At the r²SCAN+SOC level, Au4Si [#121] shows a density of states N(E) averaged over approximately EF ± 0.2 eV of 0.106 states/eV per atom.

According to r2SCAN meta-GGA, a neutral Ti vacancy in ScTiSnN [P63mc] (32-atom cell) has an average outward displacement of the defect's nearest neighbors of 0.133 Å and a displacement d_max of the most displaced host atom of 0.134 Å.

At the GGA-PBEsol level, the (110) surface of SrSn2Te3 [Pmc21] (4.0 Å film) shows a calculated E_gap of 1.17 eV.

According to DFT-LDA, AuVTi2 [#131] has a density of states N(E) averaged over approximately EF ± 0.4 eV of 1.053 states/eV per atom.

According to GGA-PBEsol, Bi substituting for Ge in Cu2FeGeSe4 [Fmm2] (1 in 4) has a cell length a of 7.868 Å, a unit-cell parameter b of 7.922 Å, a lattice parameter c of 11.04 Å, an average distance from the impurity site to the 4 nearest atoms of 2.761 Å and a lattice volume change on a per-atom basis of 2.616 %.

According to r2SCAN meta-GGA, Br substituting for O (6-fold site) in BaMg2O3 [Immm] (6.67% Br) has a cell length a of 3.646 Å, a unit-cell parameter b of 4.218 Å, a lattice parameter c of 11.00 Å, an average distance from the impurity site to the 2 nearest atoms of 2.498 Å and a lattice volume change on a per-atom basis of 6.602 %.

At the AM05 level, the (001) facet of InSc2N [#63] (4.5 Å thin film) shows a work function φ of 2.90 eV.

At the PBEsol+SOC level, Pt2MnTa [#139] shows a density of states N(E) averaged over approximately EF ± 0.2 eV of 0.581 states/eV per atom, a maximum site-projected spin moment of 2.764 μ_B and a largest orbital moment magnitude on any atom of 0.023 μ_B.

At the r2SCAN meta-GGA level, the (10-10) facet of Al3ZnNb2 [#194] (4.4 Å thin film) shows an E_surf of 2.05 J/m2.

At the HSE06 hybrid DFT level, the (11-20) surface of SrCaZn2Sn2 [P3m1] (4.7 Å film) shows a calculated E_gap of 0.48 eV.

At the MGGAC level, Cr2YSrO8 [#119] shows a density of states N(E) averaged over approximately EF ± 0.4 eV of 0.307 states/eV per atom, a spin polarisation near the Fermi level of 97.12 % and a maximum site-projected spin moment of 0.524 μ_B.

At the GGA-PBEsol level, neutral antisite Ga on the Fe sublattice (Ga_Fe) (site 4 of 4) in GaFe8Hf3 [#8] (cell size N_atoms = 36) shows a density of states N(E) averaged over approximately EF ± 0.4 eV of 0.856 states/eV per atom, a spin polarisation near the Fermi level of -3.41 %, a net spin magnetic moment per cell of 33.65 μ_B and a maximum site-projected spin moment of 1.751 μ_B.

According to r2SCAN meta-GGA, the (11-20) facet of ordered In0.5Ga0.5P0.25Sb0.75 [#166] (7.9 Å thin film) has a work function φ of 4.57 eV.

At the r2SCAN meta-GGA level, the (010) facet of Zn2MgSe2Te [#8] (6.2 Å thin film) shows an E_surf of 0.44 J/m2.

According to PET-OMat-S+D3(BJ) (machine-learned potential), ordered MgSe0.2Te0.8 [#119] has a volume of 31.5 Å3/atom.

According to HSE06 hybrid DFT, helvine (Mn4Be3Si3O12S) (remark: not the ground state) has a total magnetic moment per atom of 0.87 Bohr magnetons per atom.